Simulation summary

With r²SCAN, we obtain for Zn4AgCa in No. 216 a lattice parameter a of 7.421 Å.
Calculations on LaRuPdSi2 in I-4m2 with PET-MAD-S 1.6 (machine-learned potential) yield a cell volume per atom of 17.9 Å3/atom.
With PET-OMAD-S+D3(BJ) (machine-learned potential), we obtain for Zn2BeTe2Se in No. 8 an E_f of -0.37 eV per atom.
With N12, we obtain for strontium tellurate(001) in No. 15 (4.1-Å-thick slab) an electron affinity χ of 3.77 eV.
Calculations on Al2CuNi2(11-20) in No. 160 (6.7-Å-thick slab) with HSE (remark: doubtful: it includes the strain energy of another functional's geometry) yield an E_surf of 1.63 J m-2.
With GGA-PBEsol, we obtain for an yttrium-on-neptunium substitution (YNp) in neptunium trihydride in No. 164 (sublattice concentration 1/12) a DOS near E_F (about ±0.4 eV) of 1.013 states/eV per atom, a spin polarization P close to the Fermi level of 9.08 %, a total spin moment per cell of 3.892 Bohr magnetons and a largest local magnetic moment (spin contribution) of 2.758 Bohr magnetons.
Calculations on a silicon-on-indium substitution (SiIn) (next to 1 In and 3 S) in GaIn3SeS3 in No. 6 (sublattice concentration 1/12) with HSE yield a calculated max. energy gap near E_F of 1.717 eV and a calculated HOMO-LUMO gap of 0.000 eV.
Calculations on the (10-10) surface of IrPd2Te6 in P-31m (18.5 Å film) with r²SCAN yield a DOS near E_F (about ±0.2 eV) of 0.445 states/eV per atom.
With evGW0@r²SCAN, we obtain for Re substituting for Ge in LiNbO3-type ZnGeO3 in R3c (1 in 8) a calculated HOMO-LUMO gap of 2.074 eV.
With r²SCAN, we obtain for the (11-20) surface of InAsF6 in R-3 (15.2 Å film) an E_surf of 0.09 J m-2.
With r²SCAN+SOC, we obtain for InCuAuPt(100) in No. 119 (4.0-Å-thick slab) an E_surf of 1.15 J m-2.
Calculations on Ga2GeSe(110) in No. 122 (6.1-Å-thick slab) with HSE yield an electron affinity χ of 4.42 eV.